Calculated properties

BLYP run on VMo4GeSi2 in No. 140, (101)-oriented surface, thickness t = 4.3 Å finished: work function = 3.85 eV
r2SCAN run on BaMg2Au in No. 160, (11-20)-oriented surface, thickness t = 7.2 Å finished: work function = 2.50 eV
r2SCAN+rVV10 run on ScRhCoIn in No. 216, (110)-oriented surface, thickness t = 4.4 Å finished: work function = 4.00 eV
r2SCAN run on TiNb5 in No. 65, (100)-oriented surface, thickness t = 6.9 Å finished: work function = 4.63 eV